Calculated properties

Compound, System, Method, Remark, "Segregation energy at the most favorable segregation site, referenced to the lowest-energy bulk Ru site (negative means segregation is favorable) [eV]"
B-doped Σ7 (0001) twist grain boundary of hcp Ru, solute coverage 0.75 atoms/nm², DFT-r2SCAN, this method missed its lab check, -1.34